First-principles data

formula; symmetry; system; functional; valence band maximum below the vacuum level [eV]
(101)-oriented V2Nb3Al10Li5N20 surface; No. 4; -; r²SCAN; 4.29
(010)-oriented AuPbF5 surface; No. 15; -; r2SCAN+rVV10; 7.01
(100)-oriented ullmannite-type IrSbS surface; -; -; r²SCAN; 5.10
(001)-oriented Ga3Te2Se surface; No. 63; -; r2SCAN+rVV10; 5.33
(11-24)-oriented SnCd3Na2O6 surface; No. 151; -; r²SCAN; 5.10
(10-14)-oriented Y2CS surface; No. 166; -; r²SCAN; 3.67
(100)-oriented TlCs2AsTe3 surface; No. 198; -; r2SCAN+rVV10; 4.20
Al2MoO6; P42/mnm; (110) surface; r²SCAN; 7.48